| Crystal | Case | Functional | Remark | log10 of the forward rate per vacant site (s⁻¹) from the gas at a reactant partial pressure of 1 Torr and 25 °C | log10 of the forward rate per vacant site (s⁻¹) from the gas at a reactant partial pressure of 1 Torr and 250 °C | log10 of the forward rate per vacant site (s⁻¹) from the gas at a reactant partial pressure of 1 Torr and 600 °C | log₁₀ of the surface reaction rate constant k (s⁻¹) from the adsorbed state at 25 °C | log₁₀ of the surface reaction rate constant k (s⁻¹) from the adsorbed state at 250 °C | log₁₀ of the surface reaction rate constant k (s⁻¹) from the adsorbed state at 600 °C |
|---|---|---|---|---|---|---|---|---|---|
| amorphous SiO2 with 4.1 F per nm² | etch step (*O)3SiF + FNO(g) → (*O)2SiF2 + *ONO (FNO breaking the Si-O back bond), at the Si that starts bonded to F at 1.56, O at 1.61, O at 1.62 and O at 1.64 Å, whose 1.64 Å bond breaks, 1.45 nm² cell | transition-state theory on rev-vdW-DF2//r2SCAN+rVV10 | r2SCAN+rVV10 missed its lab check on barriers; a lower path may exist; one patch of a glass that a learned potential made; one site of one small amorphous model; the surface is metastable, as it has a lower form | -5.4 | -2.5 | -0.8 | 1.5 | 6.1 | 8.6 |